r2SCAN+rVV10 gives Pt (001)/La2SiO5 (100) a spacing of 2.20 Å.

r2SCAN+rVV10 gives Al3Sc(111) on Al2O3(0001) (corundum structure) a spacing of 2.21 Å.